First-principles data

orthorhombic Ir3Sr2Sb4 in Fmmm | r2SCAN | mean interband ε2 from 800 to 2500 nm: 14